{"formula": "C7H6S5", "sg": "P-1", "xc": "r2SCAN+rVV10", "electron effective mass mn* (density of states) [m_0]": 3.1, "300 K effective density of conduction-band states NC [cm⁻³]": 1.4e+20, "energy difference between the first and second conduction bands [eV]": 0.10, "mh* [m_0]": 4.3, "density-of-states mass md* for holes [m_0]": 5.6, "hole effective density of states (Nv) at 300 K [cm⁻³]": 3.4e+20}
{"formula": "Cs3RbNa2Bi2", "sg": "P3m1", "xc": "r2SCAN+rVV10", "electron effective mass mn* (density of states) [m_0]": 0.14, "300 K effective density of conduction-band states NC [cm⁻³]": 1.3e+18, "energy difference between the first and second conduction bands [eV]": 1.49, "mh* [m_0]": 2.7, "density-of-states mass md* for holes [m_0]": 5.9, "hole effective density of states (Nv) at 300 K [cm⁻³]": 3.6e+20}
{"formula": "C10H6Cd2Cl4CuN4O4", "sg": "C2/c", "xc": "r2SCAN+rVV10", "electron effective mass mn* (density of states) [m_0]": 18, "300 K effective density of conduction-band states NC [cm⁻³]": 2e+21, "separation between the lowest conduction band and the next one of the same spin [eV]": 0.21, "mh* [m_0]": 1.5, "density-of-states mass md* for holes [m_0]": 4.7, "hole effective density of states (Nv) at 300 K [cm⁻³]": 2.6e+20}
{"formula": "Ba2B10O17", "sg": "P-1", "xc": "r2SCAN", "electron effective mass mn* (density of states) [m_0]": 0.68, "300 K effective density of conduction-band states NC [cm⁻³]": 1.4e+19, "energy difference between the first and second conduction bands [eV]": 0.08, "mh* [m_0]": 7.8, "density-of-states mass md* for holes [m_0]": 6.2, "hole effective density of states (Nv) at 300 K [cm⁻³]": 3.9e+20}
{"formula": "Sr3P2S8", "sg": "R-3c", "xc": "r2SCAN+rVV10", "electron effective mass mn* (density of states) [m_0]": 4.3, "300 K effective density of conduction-band states NC [cm⁻³]": 2.3e+20, "energy difference between the first and second conduction bands [eV]": 0.00, "mh* [m_0]": 3.8, "density-of-states mass md* for holes [m_0]": 9.5, "hole effective density of states (Nv) at 300 K [cm⁻³]": 7.3e+20}
{"formula": "RbPbAs", "sg": "P3m1", "xc": "r2SCAN+rVV10", "electron effective mass mn* (density of states) [m_0]": 0.31, "300 K effective density of conduction-band states NC [cm⁻³]": 4.3e+18, "energy difference between the first and second conduction bands [eV]": 2.29, "mh* [m_0]": 0.46, "density-of-states mass md* for holes [m_0]": 1.6, "hole effective density of states (Nv) at 300 K [cm⁻³]": 4.9e+19}
{"formula": "C21H18O7", "sg": "P1", "xc": "r2SCAN+rVV10", "electron effective mass mn* (density of states) [m_0]": 9.9, "300 K effective density of conduction-band states NC [cm⁻³]": 7.8e+20, "energy difference between the first and second conduction bands [eV]": 0.93, "mh* [m_0]": 13, "density-of-states mass md* for holes [m_0]": 8.4, "hole effective density of states (Nv) at 300 K [cm⁻³]": 6.1e+20}
{"formula": "Mg4SnSe6", "sg": "Cc", "xc": "r2SCAN+rVV10", "electron effective mass mn* (density of states) [m_0]": 0.29, "300 K effective density of conduction-band states NC [cm⁻³]": 3.9e+18, "energy difference between the first and second conduction bands [eV]": 0.50, "mh* [m_0]": 2.3, "density-of-states mass md* for holes [m_0]": 5.2, "hole effective density of states (Nv) at 300 K [cm⁻³]": 3e+20}
{"formula": "CaMgZn2H8", "sg": "P-3", "xc": "r2SCAN", "electron effective mass mn* (density of states) [m_0]": 3.3, "300 K effective density of conduction-band states NC [cm⁻³]": 1.5e+20, "energy difference between the first and second conduction bands [eV]": 0.00, "mh* [m_0]": 1.2, "density-of-states mass md* for holes [m_0]": 4.2, "hole effective density of states (Nv) at 300 K [cm⁻³]": 2.1e+20}
{"formula": "Ca(HF2)F", "sg": "Cmce", "xc": "r2SCAN", "electron effective mass mn* (density of states) [m_0]": 0.59, "300 K effective density of conduction-band states NC [cm⁻³]": 1.1e+19, "energy difference between the first and second conduction bands [eV]": 1.24, "mh* [m_0]": 9.0, "density-of-states mass md* for holes [m_0]": 11, "hole effective density of states (Nv) at 300 K [cm⁻³]": 8.6e+20}
{"formula": "C13H11BF2N2O", "sg": "P-1", "xc": "r2SCAN+rVV10", "electron effective mass mn* (density of states) [m_0]": 14, "300 K effective density of conduction-band states NC [cm⁻³]": 1.3e+21, "energy difference between the first and second conduction bands [eV]": 0.01, "mh* [m_0]": 6.0, "density-of-states mass md* for holes [m_0]": 7.9, "hole effective density of states (Nv) at 300 K [cm⁻³]": 5.6e+20}
{"formula": "CeAs2O6F2", "sg": "P-3m1", "xc": "r2SCAN+rVV10", "electron effective mass mn* (density of states) [m_0]": 41, "300 K effective density of conduction-band states NC [cm⁻³]": 6.7e+21, "energy difference between the first and second conduction bands [eV]": 0.08, "mh* [m_0]": 2.9, "density-of-states mass md* for holes [m_0]": 2.8, "hole effective density of states (Nv) at 300 K [cm⁻³]": 1.2e+20}
{"formula": "CaCeY2N4", "sg": "P2/m", "xc": "r2SCAN", "electron effective mass mn* (density of states) [m_0]": 0.63, "300 K effective density of conduction-band states NC [cm⁻³]": 1.3e+19, "energy difference between the first and second conduction bands [eV]": 0.39, "mh* [m_0]": 0.82, "density-of-states mass md* for holes [m_0]": 1.6, "hole effective density of states (Nv) at 300 K [cm⁻³]": 5e+19}
{"formula": "Fr2TlVF6", "sg": "R-3m", "xc": "r2SCAN+U", "electron effective mass mn* (density of states) [m_0]": 16, "300 K effective density of conduction-band states NC [cm⁻³]": 1.6e+21, "separation between the lowest conduction band and the next one of the same spin [eV]": 1.48, "separation between the spin-up and spin-down conduction band minima [eV]": 1.19, "density-of-states mass md* for holes [m_0]": 28, "hole effective density of states (Nv) at 300 K [cm⁻³]": 3.8e+21}
{"formula": "CaGdCuTeSe2", "sg": "Cmcm", "xc": "r2SCAN+rVV10", "electron effective mass mn* (density of states) [m_0]": 1.5, "300 K effective density of conduction-band states NC [cm⁻³]": 4.4e+19, "separation between the lowest conduction band and the next one of the same spin [eV]": 0.41, "mh* [m_0]": 0.59, "density-of-states mass md* for holes [m_0]": 1.7, "hole effective density of states (Nv) at 300 K [cm⁻³]": 5.3e+19}
{"formula": "yttrium pentaborate", "sg": "P2_1/c", "xc": "r2SCAN", "electron effective mass mn* (density of states) [m_0]": 4.4, "300 K effective density of conduction-band states NC [cm⁻³]": 2.4e+20, "energy difference between the first and second conduction bands [eV]": 0.00, "mh* [m_0]": 7.1, "density-of-states mass md* for holes [m_0]": 9.3, "hole effective density of states (Nv) at 300 K [cm⁻³]": 7.1e+20}